Simulation summary

crystal, system, theory, remark, smallest bond length d(F–Al) [angstrom], longest F-Al bond distance [angstrom]
"fluorinated α-Al2O3(1-102), F(terminal) 8.2 nm⁻² and F(bridging) 8.2 nm⁻²", "surface F atom (bonded to 2 Al; 0.1 Å below the adsorbate-free surface's top heavy atom) beside reacted HfCl4 (split into Cl3Hf (on F) and Cl (on Al)), 0.82 nm⁻² coverage", r2SCAN+rVV10, "the surface is metastable, as it has a lower form; other products may be lower", 1.77, 1.78